compound; symmetry; case; functional; remark; result; measured
TaNbN2; P-3m1; -; r²SCAN+rVV10; -; N(E) within ~0.2 eV of EF 0.476 states/eV per atom; -
fcc copper; -; -; r²SCAN; -; "N(E) within ~0.2 eV of EF 0.286 states/eV per atom; mean magnitude of the group velocity on the Fermi surface 11.39 10⁵ m/s; arithmetic mean of the Voigt and Reuss shear moduli 57.54 GPa; isotropic Young's modulus in the Voigt–Reuss–Hill (VRH) scheme 154.4 GPa; Hill-averaged Poisson ratio 0.342; vL (polycrystal) 5.098 km s⁻¹"; shear modulus = 46.4 GPa (fcc), Young's modulus = 124 GPa (bulk), Poisson's ratio = 0.34 (fcc, 293 K), longitudinal speed of sound = 5.01 km/s (298 K)
Mn4SeTe3; P4mm; -; LAK; not the ground state; "N(E) within ~0.2 eV of EF 0.936 states/eV per atom; DOS spin polarization near EF -38.25 %; highest spin moment of any atom 2.827 Bohr magnetons"; -
Pt3Se2Te4; Cm; -; LDA; -; N(E) within ~0.2 eV of EF 0.357 states/eV per atom; -
Sn2SiC; R3m; at 2 GPa; LDA; -; "N(E) within ~0.2 eV of EF 0.374 states/eV per atom; mean magnitude of the group velocity on the Fermi surface 7.874 10⁵ m/s"; -
Cr6RuIrN2; P4/mmm; biaxially strained by +3% in the (001) plane; r²SCAN; -; N(E) within ~0.2 eV of EF 1.292 states/eV per atom; -
PbSrTa2O6; P4/mmm; -; GGA-PBEsol; doubtful; N(E) within ~0.2 eV of EF 0.365 states/eV per atom; -
MoRu2Ir2Al4; P3m1; -1.5% uniaxial strain along [0001]; SCAN; -; "N(E) within ~0.2 eV of EF 0.739 states/eV per atom; strain energy 1.336 meV per atom; σ_uniaxial (tensile > 0) -1.514 GPa"; -
V2WTa2C5; R-3m; -; WC; -; N(E) within ~0.2 eV of EF 0.502 states/eV per atom; -
BaMg2Pb2; P4/nmm; +1.5% biaxial strain in the (001) plane, other dimensions held; GGA-PBE; doubtful; N(E) within ~0.2 eV of EF 0.272 states/eV per atom; -
Ni3Sb; Pm-3m; -; LDA; -; "N(E) within ~0.2 eV of EF 0.872 states/eV per atom; mean magnitude of the group velocity on the Fermi surface 2.639 10⁵ m/s"; -
Ni3Fe; Fm-3m; -; GGA-PBE; doubtful; "N(E) within ~0.2 eV of EF 0.992 states/eV per atom; DOS spin polarization near EF -60.31 %"; -